Crystal	Symmetry	Case	Functional	Change of the net moment by a vacancy [μB]
trigonal AlSiTe₃	P3̄1m	neutral Te-site vacancy	r²SCAN	0.00